{"formula": "cesium zinc titanium chloride (CsZnTiCl₆)", "sg": "C2", "xc": "r2SCAN+U+rVV10", "electron density of states mass [m_e]": 18, "effective density of conduction states at 300 K [per cm³]": 1.9e+21, "distance to the next conduction band of its spin [eV]": 0.08, "hole density of states mass [m_e]": 19, "effective density of valence states at 300 K [per cm³]": 2e+21, "distance to the next valence band of its spin [eV]": 1.52}
{"formula": "TiTa2Au", "sg": "P4mm", "xc": "DFT (r2SCAN)", "plasma frequency [eV]": 4.71, "rms Fermi velocity [×10⁵ m/s]": 4.04, "resistivity times mean free path [×10⁻¹⁶ Ω m²]": 9.50, "lowest plasma frequency [eV]": 3.99, "highest plasma frequency [eV]": 5.04, "resistivity times mean free path along best axis [×10⁻¹⁶ Ω m²]": 8.48}
{"formula": "C₂H₉B₃Cl₂N₄", "sg": "P1̄", "xc": "r2SCAN+rVV10", "distance to the next valence band [eV]": 0.01}
{"formula": "C₁₃H₃₂Br₂N₂O₂", "sg": "P1", "xc": "r2SCAN+rVV10", "bulk over shear modulus": 2.28, "longitudinal sound speed [km/s]": 3.46, "transverse sound speed [km/s]": 1.82, "mean sound speed [km/s]": 2.03, "Debye temperature [K]": 295, "minimum lattice thermal conductivity [W/(m K)]": 0.94}
{"formula": "RuPS", "sg": "P2₁", "experiment": "RuPS (arsenopyrite type, P21/c): density 6.04 g/cm³ (298 K, X-ray density)", "xc": "DFT (r2SCAN)", "energy above hull [meV/atom]": 47, "cohesive energy [eV/atom]": 4.94, "density [g/cm³]": 6.01}
{"formula": "CaYPd₆ intermetallic", "sg": "P6̄m2", "xc": "DFT (r2SCAN)", "colour CIELAB (L*)": 73, "colour CIELAB (a*)": -1, "colour CIELAB (b*)": -4, "colour CIELAB (C*)": 4}
{"formula": "scandium tantalum manganese boride (Sc₂TaMn₅B₂)", "sg": "P4/mbm", "xc": "DFT (r2SCAN)", "electrons per atom (filled shells, B 2p)": 2.8, "band centre from the Fermi level (filled shells, B 2p) [eV]": -3.48}
{"formula": "Y2Sn3Sb", "sg": "I41/amd", "xc": "DFT (r2SCAN)", "states at the Fermi level [per eV per atom]": 0.35}
{"formula": "Mg₃B₇O₁₃S", "sg": "I4̄c2", "xc": "r2SCAN shifted to the HSE06 gap", "refractive index at long wavelengths": 1.72, "electronic permittivity": 2.97, "refractive index at 589 nm": 1.81, "birefringence at long wavelengths": 0.012, "birefringence at 589 nm": 0.025, "onset of direct absorption at 1 per μm [eV]": 2.15}
{"formula": "CaSb2", "sg": "Cmcm", "xc": "r2SCAN+rVV10", "width of hyperbolic range [eV]": 0.74, "mean interband ε2 from 800 to 2500 nm": 30}
{"formula": "SrO₂Br₂", "sg": "C2/m", "xc": "r2SCAN+rVV10", "volume [Å³ per atom]": 29.9}
{"formula": "ZrTiSi2", "sg": "P21/m", "xc": "DFT (r2SCAN)", "unscreened plasma energy of free electrons [eV]": 2.63, "lowest plasmon [eV]": 18.25, "sunlight absorbed by an opaque piece [%]": 46, "daylight through a 10 nm film [%]": 27, "width of hyperbolic range [eV]": 0.00, "mean interband ε2 from 800 to 2500 nm": 40}
{"formula": "GaCu₂TeS₂", "sg": "Cc", "xc": "DFT (r2SCAN)", "electrons per atom (filled shells, Cu 3d)": 9.7, "band centre from the Fermi level (filled shells, Cu 3d) [eV]": -2.19, "electrons per atom (filled shells, Ga 4s)": 1.1, "band centre from the Fermi level (filled shells, Ga 4s) [eV]": -7.60, "electrons per atom (filled shells, Ga 4p)": 1.8, "electrons per atom (filled shells, Te 5s)": 1.7}
{"formula": "VMoIr₂ intermetallic", "sg": "P4/mmm", "xc": "DFT (r2SCAN)", "electrons per atom (filled shells, V 3d)": 3.8, "band centre from the Fermi level (filled shells, V 3d) [eV]": -1.95, "electrons per atom (filled shells, Mo 4d)": 5.2, "band centre from the Fermi level (filled shells, Mo 4d) [eV]": -2.96, "electrons per atom (filled shells, Ir 5d)": 7.9, "band centre from the Fermi level (filled shells, Ir 5d) [eV]": -3.49}
{"formula": "lanthanum magnesium antimonide (La₆Mg₅Sb)", "sg": "Cmmm", "xc": "DFT (r2SCAN)", "mean Bader charge (La) [e]": 0.79, "mean Bader charge (Mg) [e]": -0.57, "mean Bader charge (Sb) [e]": -1.89}
{"formula": "MgGa2TeSe6", "sg": "C2/c", "xc": "r2SCAN+rVV10", "electrons per atom (filled shells, Ga 4s)": 1.0, "band centre from the valence band top (filled shells, Ga 4s) [eV]": -7.46, "electrons per atom (filled shells, Ga 4p)": 1.7, "electrons per atom (filled shells, Te 5s)": 1.9, "band centre from the valence band top (filled shells, Te 5s) [eV]": -11.85, "electrons per atom (filled shells, Te 5p)": 3.2}